Simulation summary

## BrCl5Mo2O2 (Cm)
r²SCAN+U+rVV10 results
bulk modulus B: 17 GPa

## Al2Ge2SeTe (R3m)
r²SCAN+rVV10 results
bulk modulus B: 35 GPa